Computed values

amorphous SiO₂ with a surface concentration of 1.4 free –OH sites/nm², etch step (*O)SiF3 + HCl(g) → *OH + SiClF3(g) (HCl breaking the last Si-O back bond; once the site has reacted with 2 HF), Si site with initial Si-F bond lengths of 1.56, 1.57 and 1.58 Å and Si-O of 1.59 Å, cleavage of the 1.59 Å bond, 1.45 nm² surface cell / transition-state theory on HSE06-D3(BJ)//r2SCAN+rVV10 (remark: r2SCAN+rVV10 missed its lab check on barriers; one patch of a glass that a learned potential made; one site of one small amorphous model; the surface is metastable, as it has a lower form) / log10 of the reaction rate per free site in s⁻¹ from the gas phase at 1 Torr and 25 °C: -14.7 / log10 of the reaction rate per free site in s⁻¹ from the gas phase at 1 Torr and 250 °C: -7.6 / log10 of the reaction rate per free site in s⁻¹ from the gas phase at 1 Torr and 600 °C: -3.7 / log₁₀[k(25 °C)/s⁻¹] for reaction from the adsorbed complex: -10.7 / log₁₀[k(250 °C)/s⁻¹] for reaction from the adsorbed complex: -1.1 / log₁₀[k(600 °C)/s⁻¹] for reaction from the adsorbed complex: 4.0
chlorine-passivated germanium (001) surface with 2×1 periodicity, reaction P(SiH3)3(g) + Cl* → P(SiH3)2* + SiH3Cl(g) (exchange with a surface group; the two bonds swap partners) at a surface Ge atom, 2.56 nm² simulation cell / transition-state theory on r2SCAN+rVV10 (remark: not checked against measurements) / log10 of the reaction rate per free site in s⁻¹ from the gas at 1 Torr and 300 °C: -4.9 / log10 of the reaction rate per free site in s⁻¹ from the gas at 1 Torr and 400 °C: -4.3 / log10 of the reaction rate per free site in s⁻¹ from the gas at 1 Torr and 500 °C: -3.9 / lg(k/s⁻¹), adsorbed state → TS, at 300 °C: 5.1 / lg(k/s⁻¹), adsorbed state → TS, at 400 °C: 5.9